First-principles data

Formula & Space group & Theory & Remark & ΔH$_{mix}$ relative to KNbS$_3$ (R3m) and NaNbS$_3$ (R3m) [meV atom⁻¹] \\
\hline
KNa2Nb3S9 & P3m1 & PET-OMat-S+D3(BJ) (machine-learned potential) & doubtful: the cell and its end members may not have kept one structure & 0.536 \\